Calculated properties

a single Cl atom inserted into amorphous Ta<sub>4</sub>N (average of cells, highest saddle of the minimax percolating path) was studied in r²SCAN (remark: a learned potential made the glass), where its distance from Cl to the nearest host atom equals 2.34 Å and its coordination number of Cl equals 5.3.